1. tetragonal AuPtFe$_{2}$ in P4/mmm, No. 123: DFT-LDA near-Fermi-level density of states (DOS, window half-width ≈ 0.2 eV) 0.778 states/eV per atom, mean Fermi velocity ⟨v$_{F}$⟩ 3.738 10⁵ m/s, spin polarization near E$_{F}$ -56.26 %, maximum local spin moment 2.834 μ_B
2. Pd4NiAl5 in P4/mmm: r2SCAN+rVV10 near-Fermi-level density of states (DOS, window half-width ≈ 0.2 eV) 0.310 states/eV per atom
3. orthorhombic Ga$_{2}$PdLaSi(100) surface in Imm2, No. 44, film thickness 8.4 Å: v2-sregTM near-Fermi-level density of states (DOS, window half-width ≈ 0.2 eV) 0.478 states/eV per atom
4. YScAu2Ga2, (11-20) film, about 9 Å thick, with Cu for the outermost Au: GGA-PBEsol near-Fermi-level density of states (DOS, window half-width ≈ 0.2 eV) 0.689 states/eV per atom
5. hexagonal Ga$_{3}$PdSc$_{2}$(10$\bar{1}$0) surface in P6$_{3}$/mmc, No. 194, film thickness 13.7 Å: r2SCAN+SOC near-Fermi-level density of states (DOS, window half-width ≈ 0.2 eV) 0.741 states/eV per atom
6. tetragonal Al$_{4}$InY$_{5}$(110) surface in P4/mmm, No. 123, film thickness 10.1 Å: HSE near-Fermi-level density of states (DOS, window half-width ≈ 0.2 eV) 0.392 states/eV per atom
7. Mg2PdAu8 in C2/m, (001) surface, 12.4 Å film: HSE near-Fermi-level density of states (DOS, window half-width ≈ 0.2 eV) 0.246 states/eV per atom
8. Fe2PdNi6, (001) film, about 7 Å thick (on the ordered crystal's own axes), with Mn for the outermost Ni: HSE (remark: doubtful: the cells may be in different spin or electronic states, so their differences needn't come from the stated change) near-Fermi-level density of states (DOS, window half-width ≈ 0.2 eV) 0.267 states/eV per atom, spin polarization near E$_{F}$ -21.18 %, maximum local spin moment 4.228 μ_B
9. C40 NbGe$_{2}$: GGA-PBEsol near-Fermi-level density of states (DOS, window half-width ≈ 0.2 eV) 0.414 states/eV per atom, shear modulus (VRH average) 117.8 GPa, aggregate Young's modulus Y (VRH) 283.4 GPa, single-crystal elastic constant C11 298.7 GPa, single-crystal elastic constant C12 75.07 GPa, single-crystal elastic constant C13 72.43 GPa
10. rhombohedral PdBa$_{2}$Ge(11$\bar{2}$0) surface in R3m, No. 160, film thickness 4.5 Å: HSE near-Fermi-level density of states (DOS, window half-width ≈ 0.2 eV) 0.890 states/eV per atom
11. monoclinic BaPt$_{2}$GeBi(100) surface in P2$_{1}$/m, No. 11, film thickness 14.3 Å: HISS near-Fermi-level density of states (DOS, window half-width ≈ 0.2 eV) 0.391 states/eV per atom
12. orthorhombic BiSc$_{3}$Te$_{2}$(001) surface in Immm, No. 71, film thickness 12.4 Å: r2SCAN+SOC near-Fermi-level density of states (DOS, window half-width ≈ 0.2 eV) 0.810 states/eV per atom
13. tetragonal Al$_{5}$Ni$_{2}$Co$_{2}$Rh(110) surface in P4/mmm, No. 123, film thickness 6.1 Å: GGA-PBEsol near-Fermi-level density of states (DOS, window half-width ≈ 0.2 eV) 0.624 states/eV per atom, maximum local spin moment 0.202 μ_B
14. tetragonal RhTi$_{5}$Sb$_{2}$(101) surface in I4/mcm, No. 140, film thickness 11.5 Å: HSE near-Fermi-level density of states (DOS, window half-width ≈ 0.2 eV) 0.655 states/eV per atom
15. tetragonal Cu$_{4}$RuY$_{5}$(110) surface in P4/mmm, No. 123, film thickness 7.2 Å: GGA-PBEsol near-Fermi-level density of states (DOS, window half-width ≈ 0.2 eV) 0.842 states/eV per atom
16. hexagonal AlGaTa$_{4}$C$_{2}$(11$\bar{2}$0) surface in P$\bar{6}$m2, No. 187, film thickness 6.2 Å: GGA-PBEsol near-Fermi-level density of states (DOS, window half-width ≈ 0.2 eV) 0.613 states/eV per atom
17. TiPd2Sn in I4/mmm, (100) surface, 8.5 Å film: GGA-PBEsol near-Fermi-level density of states (DOS, window half-width ≈ 0.2 eV) 1.056 states/eV per atom
18. monoclinic W$_{2}$Ta(100) surface in C2/m, No. 12, film thickness 9.6 Å: GGA-PBEsol near-Fermi-level density of states (DOS, window half-width ≈ 0.2 eV) 1.185 states/eV per atom
19. tetragonal Ga$_{2}$Pt$_{2}$Ba(100) surface in P4/nmm, No. 129, film thickness 4.4 Å: r²SCAN (remark: doubtful) near-Fermi-level density of states (DOS, window half-width ≈ 0.2 eV) 0.378 states/eV per atom
20. Sr3Cu2In4 in C2/m, (110) surface, 17.2 Å film: AM05 (remark: doubtful: the cells may differ in a second way, such as a distortion that only some of them made, so their differences needn't come from the stated change) near-Fermi-level density of states (DOS, window half-width ≈ 0.2 eV) 0.651 states/eV per atom
21. trigonal SnPdAuAg(11$\bar{2}$0) surface in P3m1, No. 156, film thickness 6.2 Å: HSE near-Fermi-level density of states (DOS, window half-width ≈ 0.2 eV) 0.296 states/eV per atom
22. PtGdP, (11$\bar{2}$0)-oriented slab, thickness ≈ 10 Å, La substituted for the outermost Gd: GGA-PBEsol near-Fermi-level density of states (DOS, window half-width ≈ 0.2 eV) 0.380 states/eV per atom, spin polarization near E$_{F}$ -3.42 %, maximum local spin moment 6.782 μ_B
23. orthorhombic AlZn$_{2}$PdPt$_{2}$Ti$_{3}$ in Amm2, No. 38: HISS near-Fermi-level density of states (DOS, window half-width ≈ 0.2 eV) 0.436 states/eV per atom
24. orthorhombic Ni$_{3}$P in Cmcm, No. 63: r²SCAN near-Fermi-level density of states (DOS, window half-width ≈ 0.2 eV) 0.411 states/eV per atom
25. tetragonal UOS(100) surface in P4/nmm, No. 129, film thickness 9.4 Å: GGA-PBEsol (remark: doubtful) near-Fermi-level density of states (DOS, window half-width ≈ 0.2 eV) 1.994 states/eV per atom, spin polarization near E$_{F}$ 94.11 %
26. trigonal Zn$_{2}$Ni$_{3}$Zr(10$\bar{1}$0) surface in P$\bar{3}$m1, No. 164, film thickness 7.2 Å: AM05 near-Fermi-level density of states (DOS, window half-width ≈ 0.2 eV) 0.589 states/eV per atom
27. orthorhombic Fe$_{4}$Mn in Fmmm, No. 69: rMS-RPBEl near-Fermi-level density of states (DOS, window half-width ≈ 0.2 eV) 0.796 states/eV per atom, spin polarization near E$_{F}$ 36.73 %, maximum local spin moment 2.270 μ_B
28. orthorhombic Sc$_{4}$CP$_{2}$(010) surface in Pbam, No. 55, film thickness 5.2 Å: GGA-PBEsol near-Fermi-level density of states (DOS, window half-width ≈ 0.2 eV) 1.096 states/eV per atom
29. Al4Si in I4/m, (101) surface, 13.5 Å film: TM (remark: doubtful) near-Fermi-level density of states (DOS, window half-width ≈ 0.2 eV) 0.364 states/eV per atom
30. tetragonal Sn$_{2}$YMg(100) surface in I4/mmm, No. 139, film thickness 4.5 Å: DFT-LDA (remark: doubtful) near-Fermi-level density of states (DOS, window half-width ≈ 0.2 eV) 0.876 states/eV per atom
31. orthorhombic Pt$_{2}$YLa in Amm2, No. 38: GGA-PBEsol near-Fermi-level density of states (DOS, window half-width ≈ 0.2 eV) 0.655 states/eV per atom, mean Fermi velocity ⟨v$_{F}$⟩ 4.856 10⁵ m/s
32. Mg6Pt5Ag, (001) film, about 14 Å thick ({101} on the underlying tetragonal axes), with In for the outermost Mg: HISS near-Fermi-level density of states (DOS, window half-width ≈ 0.2 eV) 0.228 states/eV per atom